Calculations on orthorhombic TiPt₄ (001) in Imma (slab thickness = 14.0 Å) with HSE06 yield a work function φ of 4.7 eV.
Calculations on a two-dimensional crystal of trigonal Ge₂Te₃ in P3̄1m (2-layer) with r²SCAN+SOC yield a work function φ of 5.0 eV.
Calculations on rhombohedral Sc₃S₂ (112̄0) in R3̄m (slab thickness = 3.6 Å) with r²SCAN yield a work function φ of 3.1 eV.
With HSE06, we obtain for a (001) surface slab of ReTe₂ (~13 Å thick, outermost Te replaced by Se) (remark: doubtful: this k-mesh is coarse for a metal) a work function φ of 5.1 eV.
Calculations on a (101) surface slab of ZrTiAg (~10 Å thick, outermost Ag replaced by Li) with HSE06 (remark: doubtful) yield a work function φ of 3.3 eV.
Calculations on rhombohedral BaZrP₂ (112̄0) in R3̄m (slab thickness = 9.8 Å) with TM yield a work function φ of 3.3 eV.
With HSE06, we obtain for orthorhombic TiCoNi₂Al₂ (010) in Cmmm (slab thickness = 12.4 Å) a work function φ of 4.9 eV.
Calculations on tetragonal Pb₂HfRuO₆ (100) in I4/m (slab thickness = 11.3 Å) with TM (remark: doubtful: the cell may not be fully relaxed) yield a work function φ of 4.6 eV.
With HSE12, we obtain for tetragonal La₅AgIn₄ (101) in P4/mmm (slab thickness = 10.9 Å) a work function φ of 3.6 eV.
Calculations on tetragonal Au₅Cu (110) in P4/mmm (slab thickness = 8.1 Å) with OFR2 yield a work function φ of 5.0 eV.
Calculations on hexagonal ordered InP₀.₅As₀.₅ (112̄0) in P6̄m2 (slab thickness = 9.7 Å) with PBEsol yield a work function φ of 5.0 eV.
With MS1, we obtain for a (110) film of Sr5MgIn4 (about 9 Å thick) a work function φ of 3.1 eV.
With BEEF-vdW, we obtain for rhombohedral La₂PTe (112̄0) in R3m (slab thickness = 12.7 Å) a work function φ of 3.2 eV.
Calculations on the (110) surface of LiNbOsSn in F-43m (8.9 Å film) with PBEsol yield a work function φ of 4.2 eV.
With r²SCAN, we obtain for NaCl-type ScSe (110) (slab thickness = 21.0 Å) a work function φ of 3.0 eV.
With HSE06, we obtain for cubic ScPdAuZn (110) in F4̄3m (slab thickness = 9.0 Å) a work function φ of 4.1 eV.
With rVV10, we obtain for a two-dimensional crystal of trigonal ordered In₀.₅Ga₀.₅Se₀.₅Te₀.₅ in P3m1 (3-layer) (remark: doubtful) a work function φ of 5.5 eV.
With HSE06, we obtain for trigonal WTi₂O₆ (101̄0) in P3̄1m (slab thickness = 17.2 Å) a work function φ of 3.2 eV.
With r²SCAN, we obtain for a neutral S vacancy (next to 2 Mo and 1 V) in a sheet of MoVS4 (36-atom cell) a work function φ of 5.9 eV.
With rev-vdW-DF2, we obtain for cubic LaPt (110) in Fm3̄m (slab thickness = 12.6 Å) a work function φ of 3.5 eV.
Calculations on a (101̄1) surface slab of Zn₄Al (film thickness ~10 Å, {733}-oriented with respect to the parent cubic axes, Ag in place of the outermost Zn) with r²SCAN yield a work function φ of 4.3 eV.
With PBEsol, we obtain for rhombohedral Ca₄Ga₂Al (101̄1) in R3̄m (slab thickness = 13.1 Å) a work function φ of 3.0 eV.
With optPBE-vdW, we obtain for tetragonal MgTi₂Mo (110) in P4/mmm (slab thickness = 11.4 Å) a work function φ of 4.4 eV.
Calculations on the (001) surface of NbNiSi in Pnma (7.0 Å film) with SG4 yield a work function φ of 4.1 eV.
With HSE06+D3(BJ), we obtain for a two-dimensional crystal of tetragonal Pd₅BiSe₂ in I4/mmm (3-layer) a work function φ of 4.9 eV.
With r²SCAN+SOC, we obtain for alpha-Po (110) (slab thickness = 11.7 Å) a work function φ of 4.4 eV.
Calculations on the (100) surface of Zr5NbC5 in C2/m (9.8 Å film) with r²SCAN yield a work function φ of 3.3 eV.
Calculations on cubic ordered Ba₀.₅Sr₀.₂₅Ca₀.₂₅ (110) in F4̄3m (slab thickness = 9.9 Å) with PBEsol yield a work function φ of 2.6 eV.
With HSE06, we obtain for the (11-20) surface of Sr2PdZn in R3m (8.8 Å film) a work function φ of 2.8 eV.